DFT results

| Crystal | Symmetry | System | Theory | Remark | Result |
|---|---|---|---|---|---|
| ordered Hf0.25Zr0.75S0.5SeTe0.5 | - | two-dimensional structure | optB88-vdW | doubtful: it includes the strain energy of another functional's geometry | mixing energy relative to isostructural Hf2SSe2Te and Zr2SSe2Te sheets -1.350 meV atom⁻¹ |
| NaBaBi | P31m | neutral Bi vacancy (next to 6 Ba and 3 Na), 27-atom cell | DFT (PBEsol) | - | average outward breathing displacement of the defect's nearest neighbours 0.032 Å; maximum atomic displacement in the host lattice 0.083 Å |
| ordered Si0.5Sn0.5 | Ama2 | neutral Sn vacancy defect (next to 2 Si and 2 Sn), periodic cell with 48 atoms | r2SCAN meta-GGA | - | average outward breathing displacement of the defect's nearest neighbours -0.015 Å; maximum atomic displacement in the host lattice 1.256 Å |
| ordered W0.6Mo0.4(010) surface | Fmmm | 4.5 Å thin film | EAM (force field) | - | surface energy per unit area 2.40 J m-2 |